Computed values

PET-MAD-S 1.6 (machine-learned potential) run on Nb2Mo4IrRh (Pm) finished: E_mix (ref. NbMo2Ir and NbMo2Rh, both Ama2) = -2.090 meV/atom